| Formula | Case | Functional | Remark | Result |
|---|---|---|---|---|
| Al(CH$_{3}$)$_{2}$Br(a) → Al(CH$_{3}$)Br(a) + CH$_{3}$(a) on the molybdenum (321) surface | - | optB88-vdW//rev-vdW-DF2 | this method puts whole depositions too far uphill | reaction energy for separately adsorbed reactants and products -0.40 eV |
| bare Ru(0001) | reaction HfCpCl3 → Hf(C5H5)Cl2* + Cl* (HfCpCl3 = trichloro(cyclopentadienyl)hafnium) at a full inhibitor layer of acetylacetone (enol) (bound by Hacac → C5H7O2* + ½ H2; 2.5 per nm²), 1.57 nm² cell | rev-vdW-DF2//r2SCAN+rVV10 | not checked against measurements; the inhibitors move aside, over an unknown barrier | ΔE, separated reactants → adsorbed products -0.12 eV |